First-principles data

excess Zn atom dissolved in OSG (SiCOH) with 1 methyl : 3 Si, charge state 0, averaged over the lowest-energy site in each cell by PBEsol on r2SCAN geometries (remark: not checked against measurements; the glass is a bond-switching model) → E$_{sol}$ (ref. bulk Zn) 1.52 eV, solution energy relative to a free Zn atom -0.06 eV
the reaction Ti(N(CH3)2)(NH)* → Ti(N(CH3)2)* + NH* on N/Ti-terminated TiN(100) by RPBE//rev-vdW-DF2 (remark: this method puts whole depositions too far uphill) → reaction energy for separately adsorbed reactants and products 2.23 eV